Simulation summary

mBEEF predicts that B5N2P2Sb (space group No. 160) (remark: doubtful: it includes the strain energy of another functional's geometry) has a formation energy per atom of 0.16 eV/atom.
r²SCAN predicts that ClF3Na2Pd (space group No. 38) has a formation energy per atom of -2.08 eV/atom.
RPA@r²SCAN gives ordered VMn2Ge0.5Si0.5 (space group No. 123) (remark: doubtful: it includes the strain energy of another functional's geometry) a formation energy per atom of -0.25 eV/atom.
optB88-vdW gives Ba2Mg4GaSn3 (space group P-4m2) (remark: doubtful: it includes the strain energy of another functional's geometry) a formation energy per atom of -0.55 eV/atom.
LDA predicts that ordered Cd0.75Hg0.25Se (space group No. 25) (remark: doubtful: it includes the strain energy of another functional's geometry) has a formation energy per atom of -0.37 eV/atom.
r²SCAN predicts that Ca3In (space group No. 63) has a formation energy per atom of -0.32 eV/atom.
PET-OMAD-S (machine-learned potential) gives Ag3Pt (space group No. 194) (relaxed from P63/mmc) a formation energy per atom of 0.20 eV/atom.
LDA predicts that FKO3SiSr (space group No. 187) has a formation energy per atom of -3.07 eV/atom.
PBEsol predicts that CoFeMn2P4 (space group No. 82) has a formation energy per atom of -0.05 eV/atom.
vdW-DF3-opt1 gives Cd2PbSe3 (space group No. 11) (remark: doubtful: it includes the strain energy of another functional's geometry) a formation energy per atom of -0.44 eV/atom.
GAM gives MoWCo3 (space group Cc) (remark: doubtful: it includes the strain energy of another functional's geometry) a formation energy per atom of 0.34 eV/atom.
PBEsol predicts that As2W (space group No. 36) has a formation energy per atom of -0.05 eV/atom.